DFT results

According to rev-vdW-DF2, Rh(CH3C(O)CHC(CH2)O)(acac)2 adsorbed on Rh(111) precovered with 15.9 Si per nm² (1.57 nm² cell, acac: acetylacetonate) has a longest rhodium-carbon bond length in the adsorbate of 2.08 angstrom.